[transition-state theory on optB88-vdW//r2SCAN+rVV10] amorphous SiO2 with 4.1 OH per nm², reaction C7H18NO2Si* + H* → C3H9N + C4H10O2Si* at a full inhibitor layer of (3-aminopropyl)triethoxysilane (bound by APTES + H* → SiC7H18NO2* + C2H6O; 1.4 per nm²), 1.45 nm² cell (remark: r2SCAN+rVV10 missed its lab check on layers' densities and losses; a higher saddle may lie on the way; one patch of a glass that a learned potential made; the saddle covers only part of the step; the slab has a lower form): log10 of the net rate per site in s⁻¹, ignoring competing reactions (150 °C) = -15.2, log10 of the net rate per site in s⁻¹, ignoring competing reactions (250 °C) = -9.6, log10 of the net rate per site in s⁻¹, ignoring competing reactions (350 °C) = -5.8, log10 of the net rate per site in s⁻¹, ignoring competing reactions (450 °C) = -3.0
[transition-state theory on optB88-vdW//r2SCAN+rVV10] bare Ru(0001), reaction SiH3(NiPr2) → SiH3* + NiPr2* (SiH3(NiPr2) = (diisopropylamino)silane) at a full inhibitor layer of butanethiol (bound by BuSH → C4H9S* + ½ H2; 5.7 per nm²), less one molecule per cell,, 1.57 nm² cell, gas at 10 Pa (remark: not checked against measurements; from a constrained structure, not a true saddle; the final products' energy is unknown; the inhibitors move aside, over an unknown barrier; with estimated vibrations): log10 of the net rate per site in s⁻¹, ignoring competing reactions (150 °C) = -28.7, log10 of the net rate per site in s⁻¹, ignoring competing reactions (250 °C) = -23.4, log10 of the net rate per site in s⁻¹, ignoring competing reactions (350 °C) = -19.8